First-principles data

Calculations on LaPd [Cmcm, No. 63] with DFT-PBE yield a calculated band gap of 0.0 eV.
Calculations on PtNi2IrGe2Si2 [Pm, No. 6] with DFT-PBEsol yield a calculated band gap of 0.0 eV.
With r²SCAN+D3(BJ), we obtain for AgAsBr4 [P2/m] (at 1 GPa) a calculated band gap of 1.0 eV.
With GFN1-xTB (tight binding), we obtain for W2TiMoSe8 [Pmm2] (+2% biaxial strain in the (010) plane) a calculated band gap of 0.0 eV.
Calculations on PdPt2NiSi4 [Pm] (+1.5% shear strain between [001] and [100]) with DFT-r2SCAN yield a calculated band gap of 0.0 eV.
With WC, we obtain for GaBP2 [P-4m2] (at 5 GPa) (remark: doubtful: the gap is so narrow that the bands may be crossed or inverted) a calculated band gap of 0.1 eV.
With DFT-HSE06, we obtain for PbSi7C8 [P3m1] a calculated band gap of 0.9 eV.
With DFT-PBEsol, we obtain for yttrium monosulfide (YS) [Fm-3m, No. 225] (constrained to the ScS lattice) a calculated band gap of 0.0 eV.
Calculations on a sheet of Bi2AsSb3Se4Te5 (+2.4% uniaxial strain along a shortest lattice vector) with HSE06@PBE yield a calculated band gap of 0.8 eV.
With DFT (LDA), we obtain for YSc2In2N5 [R-3m, No. 166] a calculated band gap of 1.2 eV.
Calculations on SnBiSbSe4 [R3m, No. 160] (under uniaxial strain of +2% in the [0001] direction) with DFT-r2SCAN yield a calculated band gap of 0.0 eV.
With DFT-PBEsol, we obtain for W3MoSi8 [C2/m, No. 12] (-1.5% equibiaxial strain in (001)) a calculated band gap of 0.0 eV.